HSE06 on r2SCAN geometries predicts that an In atom (bonded to 5 O; 3.66 Å from the defect) at interstitial H (charge -1; as a hydroxyl; nearest metals Zn at 2.4 Å, In at 2.7 Å, In at 2.8 Å, Zn at 2.9 Å and In at 2.9 Å) in low-density non-crystalline InGaZnO$_4$ (mass density 4.75 g/cm³) (remark: such values missed their lab check, which had only other elements; a learned potential made the glass; metals trap two of the electrons, and in HSE06 such forms are almost never as stable as charge +1; includes a lasting rearrangement of the glass) has a C_Q(¹¹⁵In) of 229 MHz.
LAK on r2SCAN geometries predicts that an In atom (bonded to 5 O; to 6 O without the defect; 3.23 Å from the defect) at an O vacancy holding two H (charge 0; as two H on metals; the missing O was bonded to 3 In and 1 Ga; nearest metals Ga at 1.9 Å, In at 2.3 Å, In at 2.3 Å, In at 2.4 Å and In at 3.5 Å) in amorphous 5:1:3 indium-gallium-zinc oxide (remark: such values missed their lab check, which had only other elements; a learned potential made the glass) has a C_Q(¹¹⁵In) of -166 MHz.
r2SCAN gives an In atom (bonded to 5 O at 2.09 to 2.24 Å) in amorphous 3:1:1 indium-gallium-zinc oxide (quenched sample no. 2, free of defects) (remark: such values missed their lab check, which had only other elements; a learned potential made the glass) a C_Q(¹¹⁵In) of 265 MHz and a quadrupole asymmetry parameter η of 0.60.
LAK on r2SCAN geometries predicts that an In atom (bonded to 6 O; to 5 O without the defect; 2.68 Å from the defect) at interstitial H (charge -1; as a hydroxyl; nearest metals Zn at 2.3 Å, Zn at 2.4 Å, In at 2.7 Å, Zn at 2.7 Å and Zn at 2.8 Å) in a-InZnO (In:Zn = 1:3) (remark: such values missed their lab check, which had only other elements; a learned potential made the glass; it may ionize in a larger cell; metals trap two of the electrons, and in HSE06 such forms are almost never as stable as charge +1) has a C_Q(¹¹⁵In) of -102 MHz.
r2SCAN gives an In atom (bonded to 6 O; to 5 O without the defect; 2.81 Å from the defect) at interstitial H (charge +1; as a hydroxyl; nearest metals In at 2.6 Å, In at 2.7 Å, In at 2.8 Å, In at 2.9 Å and In at 3.0 Å) in a-InGaO (In:Ga = 3:1) (remark: such values missed their lab check, which had only other elements; a learned potential made the glass; includes a lasting rearrangement of the glass) a C_Q(¹¹⁵In) of -250 MHz and a quadrupole asymmetry parameter η of 0.67.
r2SCAN gives an In atom (with a share of the trapped electrons; neighbours O at 2.08, 2.10 and 2.12 Å; nearest metal In at 2.90 Å; 3.64 Å from the defect) at interstitial H (charge -1; as a hydroxyl; nearest metals Ga at 2.3 Å, In at 2.6 Å, Ga at 2.7 Å, In at 3.0 Å and Ga at 3.5 Å) in amorphous In-Ga oxide (In:Ga = 2:1) (remark: such values missed their lab check, which had only other elements; a learned potential made the glass; it may ionize in a larger cell; metals trap two of the electrons, and in HSE06 such forms are almost never as stable as charge +1; includes a lasting rearrangement of the glass) a C_Q(¹¹⁵In) of 192 MHz and a quadrupole asymmetry parameter η of 0.33.
LAK on r2SCAN geometries gives an In atom (bonded to 5 O at 2.13 to 2.31 Å) in a-InZnO (In:Zn = 1:1) (quenched sample no. 3, free of defects) (remark: such values missed their lab check, which had only other elements; a learned potential made the glass) a C_Q(¹¹⁵In) of 135 MHz.
HSE06 on r2SCAN geometries predicts that an In atom (bonded to 6 O; 3.76 Å from the defect) at interstitial H (charge -1; as H on metal; nearest metals Ga at 1.5 Å, Ga at 2.2 Å, Ga at 2.8 Å, Ga at 3.1 Å and Ga at 3.7 Å) in amorphous In-Ga oxide (In:Ga = 1:2) (remark: such values missed their lab check, which had only other elements; a learned potential made the glass; usually not the lowest form at this charge; includes a lasting rearrangement of the glass) has a C_Q(¹¹⁵In) of 152 MHz.